Computed values

clean Ru(0001) vs. amorphous SiO₂ with 4.1 OH/nm², initial uptake of bis(2,4-dimethylpentadienyl)ruthenium after the inhibitor (dimethylamino)trimethylsilane (100 Pa; a full layer wherever it stays), precursor at 10 Pa / transition-state theory on optB88-vdW//r²SCAN+rVV10 (no better than guessing on published processes) (remark: r2SCAN+rVV10 missed its lab check on sticking probabilities; first steps on ideal surfaces, not a film's selectivity; one patch of a glass that a learned potential made; the slab has a lower form; this approach missed its lab check on selectivity; uptake on Ru(0001) may be too high; uptake on SiO2 is rough) / log10(R_Ru(0001)/R_SiO₂) for uptake at 150 °C 21.8 / log10(R_Ru(0001)/R_SiO₂) for uptake at 250 °C 17.4